Calculations on a single V adatom on Cu(110) with r2SCAN+rVV10 yield a shortest distance to an Cu atom at the transition state of the lowest-barrier hop of 2.38 Å, an elevation above the unadsorbed surface's outermost atom at the activated state of the easiest hop of 1.27 Å, a Bader charge at the transition state of the lowest-barrier hop of 0.79 e and a magnitude of the adatom's Hirshfeld magnetic moment (spin only) at the easiest hop's transition state of 3.03 μB.